Compound	Symmetry	Theory	Elastic constant C13 [GPa]	Elastic constant C33 [GPa]	Elastic constant C44 [GPa]	Poisson's ratio (Hill average)	Longitudinal speed of sound in a polycrystal [km/s]	Transverse speed of sound in a polycrystal [km/s]
rhombohedral Zn2AsI	R3m, No. 160	vdW-DF-C09	17.67	55.51	6.24	0.344	3.390	1.652